compound & space group & case & theory & remark & electron effective mass [m_e] \\
\hline
C10H8I2N2Pt & C2/c & at 4 GPa & rVV10 & doubtful & 2.59 \\
Ag2SiO3 & P212121 & - & DFT (r2SCAN) & - & 0.50 \\
CsRbH2Cl4 & I422 & at 1 GPa & DFT-LDA & - & 0.41 \\
Be2CuScTe4 & Ama2 & - & DFT (r2SCAN) & doubtful & 1.07 \\
Sr3SiO & Pnma & +6.75% shear strain between [010] and [001] & DFT (r2SCAN) & - & 0.19 \\
SrCaSn2O6 & P4/mmm & - & DFT (PBEsol) & - & 0.21 \\
Ga2BN3 & Imm2 & at 7.5 GPa & GAM & - & 0.29 \\
AgGaS2 & P3m1 & -1.5% uniaxial strain along [11-20] & DFT (PBEsol) & doubtful: the cells may differ in a second way, such as a distortion that only some of them made, so their differences needn't come from the stated change & 0.30 \\